Simulation summary

## (111) NaTh3 surface [Pm-3m], 14.3 Å thick film
r²SCAN+SOC results
work function: 3.48 eV

## (10-11) germanium triphosphide surface [R-3m], 15.4 Å thick film
GGA-PBEsol results
work function: 4.47 eV

## Zn2Al3, (010) film, around 14 Å thick, {110} surface in the parent cubic setting, substitutional Sn on the outermost Al sites
GGA-PBEsol results
work function: 4.03 eV

## ZrSi, (010) film, about 8 Å thick, with C for the outermost Si
WC results
work function: 2.96 eV